When arsenic substituting for sulfur (As<sub>S</sub>) (site 1 of 2) in Zn<sub>3</sub>S<sub>2</sub>Se (P2<sub>1</sub>) (on 1 of 8 sublattice sites) is calculated with PBEsol, the energy of substitution is 2.26 eV.